Crystal  System  Functional  Remark  Fermi level above the amorphous Al₂O₃ VBM at which charge states +1 and -1 have equal formation energy [eV]
H interstitial near the amorphous Al₂O₃/amorphous SiO₂ interface  on the a-SiO₂ side, 0.3 Å from interface 2, bonds: 1 O at charge +1, 1 Al at charge -1  HISS  one site in one model; its depth differs with its charge; the same calculation in HSE06 missed its lab check  4.57